Task: estimate the HSE06 hybrid DFT result for a-HfO2/a-Al2O3 interface with a nearby oxygen vacancy (z = 3.0 Å into a-Al2O3 (z = 0 at interface 1), bonding neighbors: 3 Al) (remark: one site in one model; this method missed its lab check).
Answer: isotropic HFCC (27Al) of the atom with the largest spin population, charge state +1 934.4 MHz

Q: What does HSE06 hybrid DFT give for an O vacancy near the interface of orthorhombic Hf0.5Zr0.5O2(100) on amorphous Al2O3 (z = 1.3 Å into a-Al2O3 (z = 0 at interface 1), bonding neighbors: 3 Al) (remark: one site in one model; this method missed its lab check)?
A: The isotropic HFCC (27Al) of the atom with the largest spin population, charge state +1 is 892.2 MHz.